Calculated properties

With RPBE on r2SCAN geometries, we obtain for tungsten in place of an ruthenium atom in amorphous Ru<sub>50</sub>Ti<sub>50</sub> (averaged over the different sites) (remark: not checked against measurements; a learned potential made the glass; sites were chosen for an easy hop of the host's atom) a solute–vacancy binding energy for an adjacent Ru vacancy (positive = attraction) of -0.15 eV and a ΔE‡ for the hop into a neighboring Ru vacancy of 0.63 eV.